First-principles data

| crystal | case | theory | smallest bond length between O of the adsorbate and Mo of the surface [angstrom] | adsorbate O–H bond length [angstrom] |
|---|---|---|---|---|
| CO-precovered Mo(110) (7.1 CO per nm²) with adsorbed OH | 1.12 nm² surface supercell | rev-vdW-DF2 | 2.12 | 0.98 |